monoclinic GdLuO$_{4}$ (space group Cm), temperature: 300 by Boltzmann equation in PBEsol => mean width of the phonons, as a share of their frequency, at 300 K by the Boltzmann equation in PBEsol 1.47 %, share of the lattice thermal conductivity that is tunnelling between modes at 300 K by the Boltzmann equation in PBEsol 1.09 %
Heusler Ru$_{2}$SnTi, temperature: 300 by Boltzmann equation in PBEsol => mean width of the phonons, as a share of their frequency, at 300 K by the Boltzmann equation in PBEsol 0.35 %, share of the lattice thermal conductivity that is tunnelling between modes at 300 K by the Boltzmann equation in PBEsol 0.84 %
monoclinic Mo$_{3}$O$_{12}$Y$_{2}$ (space group C2/c), temperature: 300 by Boltzmann equation in PBEsol => mean width of the phonons, as a share of their frequency, at 300 K by the Boltzmann equation in PBEsol 3.49 %, share of the lattice thermal conductivity that is tunnelling between modes at 300 K by the Boltzmann equation in PBEsol 31.84 %